First-principles data

## CoRh (P3m1)
MACE-MPA-0 (machine-learned potential) results
elastic constant C44: 105.3 GPa
Poisson's ratio (Hill average): 0.280
longitudinal speed of sound in a polycrystal: 6.125 km/s
transverse speed of sound in a polycrystal: 3.384 km/s
elastic Debye temperature: 478.4 K

## ZnBi2SnO6 (R3, no. 146)
MACE-MPA-0 (machine-learned potential) results
elastic constant C44: 18.80 GPa
Poisson's ratio (Hill average): 0.405
longitudinal speed of sound in a polycrystal: 3.495 km/s
transverse speed of sound in a polycrystal: 1.397 km/s
elastic Debye temperature: 195.4 K